First-principles data

With LDA+SOC, we obtain for trigonal In$_{3}$Ga$_{5}$Te$_{2}$Se$_{2}$S$_{4}$ (P3m1) (remark: doubtful: it includes the strain energy of another functional's geometry) an In$_{4}$TeSeS$_{2}$–Ga$_{4}$TeSeS$_{2}$ mixing energy (P3m1 endmembers as reference) of 26.81 meV per atom.